Simulation summary

AgAlSe2 (P42/m)
functional: r2SCAN+rVV10 and r2SCAN
wavenumber of the most intense Raman band: 204 cm^-1
strongest Raman peak area as % of total spectral area: 50
Raman scattering efficiency S of the strongest mode: 980 ×10⁻⁹ per cm per sr
Raman efficiency summed over all modes: 1900 ×10⁻⁹ per cm per sr
average electronic dielectric constant: 4.68

MgZn3S4 (Pm)
functional: r2SCAN
wavenumber of the most intense Raman band: 100 cm^-1
strongest Raman peak area as % of total spectral area: 11
Raman scattering efficiency S of the strongest mode: 7.1 ×10⁻⁹ per cm per sr
Raman efficiency summed over all modes: 63 ×10⁻⁹ per cm per sr
average electronic dielectric constant: 4.94

triclinic LiAlSi2O6·H2O (No. 1)
functional: r2SCAN
wavenumber of the most intense Raman band: 3449 cm^-1
strongest Raman peak area as % of total spectral area: 21
Raman scattering efficiency S of the strongest mode: 18 ×10⁻⁹ per cm per sr
Raman efficiency summed over all modes: 86 ×10⁻⁹ per cm per sr
average electronic dielectric constant: 2.31

Cs2KAl3F12 (R-3m)
functional: r2SCAN
wavenumber of the most intense Raman band: 529 cm^-1
strongest Raman peak area as % of total spectral area: 59
Raman scattering efficiency S of the strongest mode: 8.3 ×10⁻⁹ per cm per sr
Raman efficiency summed over all modes: 14 ×10⁻⁹ per cm per sr
average electronic dielectric constant: 2.04